Calculated properties

compound & space group & system & functional & computed band gap [eV] \\
\hline
trigonal Li$_2$RhScO$_4$ & P$\bar{3}$m1 & on the lattice of Li2RhAlO4 & hybrid DFT (HSE06) & 3.28 \\